First-principles data

| compound | space group | case | theory | result |
|---|---|---|---|---|
| trigonal zinc sulfide | #156 | -3% biaxial strain in the (0001) plane, other dimensions held | GGA-PBEsol | E_strain 22.78 meV per atom; average in-plane stress (tensile positive) -6.445 GPa |
| InGaS2 | P-6m2 | -0.75% uniaxial strain along [1-100] | PET-OMAD-S+D3(BJ) (machine-learned potential) | E_strain 0.267 meV per atom; axial stress under uniaxial loading (tensile positive) -0.538 GPa |
| Bi3SbTe6 | - | ultrathin sheet, +1.2% biaxial strain in its plane | GGA-PBEsol | E_strain 1.861 meV per atom; average in-plane stress σ_2D (+ tensile, − compressive) 0.832 N/m |
| rhombohedral TaCoAl10 | #148 | -2.4% biaxial strain in the (0001) plane, other dimensions held | EAM (force field) | E_strain 13.62 meV per atom; average in-plane stress (tensile positive) -5.817 GPa |
| 4H-silicon carbide | - | -3.6% biaxial strain in the (0001) plane, other dimensions held | Tersoff (force field) | E_strain 55.33 meV per atom; average in-plane stress (tensile positive) -25.62 GPa |
| Rb2PdCl4 | P4/mmm | +2.4% biaxial strain in the (001) plane | PET-MAD-S 1.6 (machine-learned potential) | E_strain 2.842 meV per atom; average in-plane stress (tensile positive) 0.553 GPa |
| rhombohedral potassium niobate | #160 | -0.5% uniaxial strain along [11-20] | GGA-PBE | E_strain 0.094 meV per atom; axial stress under uniaxial loading (tensile positive) -0.381 GPa |
| tungsten disulfide | - | ultrathin sheet, +4.8% biaxial strain in its plane | LDA | E_strain 70.63 meV per atom; average in-plane stress σ_2D (+ tensile, − compressive) 7.677 N/m |
| tetragonal Ba2SrCaTi4O12 | #139 | +2% biaxial strain in the (110) plane | PET-OMat-S (machine-learned potential) | E_strain 8.880 meV per atom; average in-plane stress (tensile positive) 5.473 GPa |
| trigonal Zn3S2Se | #156 | +3.6% biaxial strain in the (0001) plane | GGA-PBEsol | E_strain 22.45 meV per atom; average in-plane stress (tensile positive) 4.807 GPa |
| monoclinic CdHg3Se2Te2 | #6 | -3.6% biaxial strain in the (001) plane | MACE-MPA-0 (machine-learned potential) | E_strain 19.72 meV per atom; average in-plane stress (tensile positive) -2.638 GPa |
| TaCr3VN5 | Cm | +1.2% uniaxial strain along [010] | MACE-MPA-0 (machine-learned potential) | E_strain 1.314 meV per atom; axial stress under uniaxial loading (tensile positive) 3.923 GPa |